According to r2SCAN+rVV10, CO adsorbed on bare TiN(111), ending in Ti (coverage 1.08 per nm², intact) (remark: the slab's magnetism is unchecked; the slab's magnetism is probably much exaggerated) has a Q_Bader(adsorbate), net of -1.70 e, a ΔWF on adsorption of 0.05 eV and a modulus of the adsorbate's Hirshfeld-projected spin magnetic moment of 0.01 μB.
At the rev-vdW-DF2 level, Mo(C2H5)Cp2Cl adsorbed on Mo(110) (remark: some starts fell apart, so it may be short-lived) shows an adsorbate net charge from Bader charge analysis of -2.59 e, a Δφ on adsorption at 1.75 nm² per adsorbate of -1.08 eV and a highest harmonic vibrational frequency of the adsorbate of 3091 cm⁻¹.
According to r2SCAN+rVV10, N2 on 1 ML fcc-site H preadsorbed on Ru(0001) (intact molecule, surface coverage 0.99 nm^-2) has a Q_Bader(adsorbate), net of -0.01 e and a ΔWF on adsorption of -0.02 eV.
According to r2SCAN+rVV10, AlH3(NMe3) adsorbed on bare C54-TiSi2(001) (intact molecule, surface coverage 0.64 nm^-2) (remark: the thin slab distorts; the surface is metastable, as it has a lower form) has a Q_Bader(adsorbate), net of 0.05 e and a ΔWF on adsorption of -0.57 eV.